DFT results

Within PBEsol0, Pb3ZrTi2O9 (space group Cm, No. 8) is found to have a calculated minimum direct band gap of 4.562 eV. Within MS2, CuAu-ordered InGaSb2 (space group P-4m2, No. 115) (remark: doubtful: it includes the strain energy of another functional's geometry) is found to have a ΔE relative to P3m1 of -6.67 meV atom⁻¹. Y3Si6N11 (space group P4bm, No. 100) (under biaxial strain of +0.5% in the (001) plane) was studied in GGA-PBEsol, where its cell length a equals 9.939 Å, its c equals 4.839 Å, its D_calc equals 4.095 g/cm³, its average distance from each atom to its closest neighbor equals 1.815 Å, its minimum distance from Si to its nearest neighbors equals 1.683 Å and its longest Si bond length in the first coordination shell equals 1.755 Å. SrLa2TiO6 (space group R32, No. 155) was studied in GGA-PBEsol, where its mean atomic volume equals 16.9 Å³ per atom.